With PET-OMat-S+D3(BJ) (machine-learned potential), we obtain for S3Se5Sn3Zr (Pm, No. 6) a bulk modulus of 35 GPa.